| Crystal | Symmetry | Method | Remark | Bulk/shear modulus ratio | Longitudinal wave speed cL [km s⁻¹] | Shear sound velocity [km s⁻¹] | Mean sound velocity vm [km s⁻¹] | θ_Debye [K] | Lower limit of lattice thermal conductivity [W/m·K] | measured |
|---|---|---|---|---|---|---|---|---|---|---|
| TmSb | Fm-3m, No. 225 | r²SCAN+rVV10 | metallic, and in good metals electrons carry most of the heat | 1.55 | 3.88 | 2.29 | 2.53 | 248 | 0.51 | Debye temperature = 237 K |